When Pt on Si's site in 3C-SiC (space group F-43m) (3C polytype, charge +1, spin 1/2, about C1 symmetry, nucleus: Pt with 4 C at 2.01 to 2.03 Å, part of the defect and with the most spin) is calculated with r²SCAN on HSE06 geometries (remark: transition-metal guests' couplings missed their lab check; much of the isotropic part may be the PAW potential's error; the orbital term is left out, and may be large; in a test radical the isotropic part was over 25% off the all-electron value), the isotropic hyperfine interaction a_iso with platinum-195 is -487 MHz.